Calculated properties

DFT-HSE06 predicts that Al4V2O9 in P-3c1 has a computed least direct gap of 2.62 eV, a density of 4.34 g/cm³ and an energy above competing phases of 32 meV/atom. DFT-r2SCAN gives full-Heusler Fe₂TiSi a volume of 11.2 Å³/atom. derived from diffusion Monte Carlo on cohesion (with LDA's fixed nodes) and from the RPA on formation and cohesion (on r2SCAN's orbitals) gives Ba3(PO4)2 in R-3m a shortfall of the RPA's cohesive energy of 0.20 eV per atom. r2SCANh predicts that Ba₂AgO₃ in Immm, orthorhombic has a density of 6.59 g/cm³ and an energy above competing phases of -44 meV/atom. DFT-r2SCAN predicts that Cs₂Al₂Sb₂O₇ in P3̄m1, trigonal has a net magnetic moment of 0.00 μB/atom. DFT-r2SCAN predicts that parascandolaite (KMgF₃) has a density of 3.17 g/cm³, an energy above competing phases of -24 meV/atom and a cohesive energy of 4.62 eV/atom. Experimentally, KMgF3 (Pm-3m) has a density of 3.151 g/cm³ (perovskite, single crystal, 298 K, bulk density). r2SCAN+rVV10 predicts that Mn3Si2Se6 in P-31c has a net magnetic moment of 0.45 μB/atom. DFT-r2SCAN gives Ti₄MnSb₂ in I4/mcm, tetragonal a formation energy of -0.46 eV/atom. DFT-r2SCAN gives a (101̄) slab of MnVTe₃ in P2₁/m, monoclinic a surface energy of 0.20 J/m2. G₀W₀@r2SCAN predicts that Bi₂(SeO₃)₂(SeO₄) in C2/c, monoclinic has a least direct gap by G0W0 from r2SCAN of 6.10 eV and an excess of the least direct gap over the band gap by G0W0 from r2SCAN of 0.09 eV. DFT-r2SCAN gives Cs₄KHg₃F₁₂ in Im3̄m, cubic a shear modulus of 15 GPa and a Young's modulus of 40 GPa. r2SCAN+U gives LiNi₃AlO₅ in C2/m, monoclinic a shear modulus of 115 GPa and a Young's modulus of 288 GPa. DFT-HSE06 gives Ag₂B₂Se₃S in C2, monoclinic a computed least direct gap of 2.63 eV, a density of 5.75 g/cm³ and an energy above competing phases of 65 meV/atom. DFT-HSE06 predicts that Ba₄OF₆ in P4₂/nmc, tetragonal has a Young's modulus in HSE06 of 57 GPa, a shear modulus in HSE06 of 22 GPa, a bulk modulus in HSE06 of 54 GPa and a Young's modulus over density of 12.1 GPa cm³/g. DFT-r2SCAN predicts that a (310) slab of MgZr₂O₅ in C2/c, monoclinic has a surface energy of 1.12 J/m2. r2SCAN+U predicts that Ti₃VO₈ in C222, orthorhombic (remark: the magnetic order is undecided) has a largest atomic moment of 0.78 μB, a magnetisation of 0.08 T and a lead of parallel spins over the best other order of 0.0 meV per magnetic atom.